According to PBE, TaGaB4 [Pmmm] has a density of states at the Fermi level of 0.218 states/eV per atom, a shear modulus (Hill average) of 118.8 GPa and a Young's modulus (Hill average) of 301.6 GPa.
At the LDA level, rock-salt TiN [Fm-3m] shows a density of states at the Fermi level of 0.399 states/eV per atom and a mean Fermi velocity of 7.442 10⁵ m/s.
At the r2SCAN level, cubic VO₂ [Fm3̄m] shows a density of states at the Fermi level of 0.541 states/eV per atom, a mean Fermi velocity of 1.528 10⁵ m/s, a spin polarisation near the Fermi level of 100 %, a largest spin moment on one atom of 0.987 μB and an energy relative to the I4/m structure of 265.7 meV/atom.
According to PBEsol, tetragonal PbRu₂HfO₆ [P4/mmm] has a density of states at the Fermi level of 0.629 states/eV per atom.